| Formula | System | Theory | Remark | C_Q(¹¹⁵In) [MHz] |
|---|---|---|---|---|
| amorphous InGaZnO$_4$ | In atom (bonded to 5 O; to 4 O without the defect; 3.04 Å from the defect) at an O vacancy holding one H (charge +1; as H on metal; the missing O was bonded to 2 In and 1 Ga; nearest metals Ga at 1.8 Å, In at 2.2 Å, In at 3.0 Å, Ga at 3.7 Å and Ga at 3.7 Å) | HSE06 on r2SCAN geometries | such values missed their lab check, which had only other elements; a learned potential made the glass | 277 |